DFT results

Calculations on NaBeInCl4 (P21/m) with r2SCAN+rVV10 yield an energy above hull (E_hull) of 10 meV/atom, a cohesive energy of the solid of 3.48 eV per atom and a volumetric mass density of 2.88 g/cm^3.
Calculations on RhPd2AuIn4 (R-3m) with r2SCAN meta-GGA yield a spectral width of the indefinite-permittivity range of 0.00 eV and an average interband contribution to Im(ε) in the 800–2500 nm range of 18.
With r2SCAN meta-GGA, we obtain for scandium metaphosphate (Cc) a shear modulus of elasticity of 41.6 GPa, a Young's modulus of 97.3 GPa, a Poisson's ratio ν of 0.17, a volumetric mass density of 2.72 g/cm^3, a bulk modulus −V(∂P/∂V) of 48.5 GPa and an A^U of 0.40. Measurements on ScP3O9 (I-43d) find a density of 2.48 g/cm³.
Calculations on Al2GeO5 (Cmcm) with r2SCAN meta-GGA yield a shear modulus of elasticity of 108 GPa, a Young's modulus of 279 GPa, a Poisson's ratio ν of 0.29, a volumetric mass density of 4.35 g/cm^3, a bulk modulus −V(∂P/∂V) of 217 GPa and an A^U of 0.45.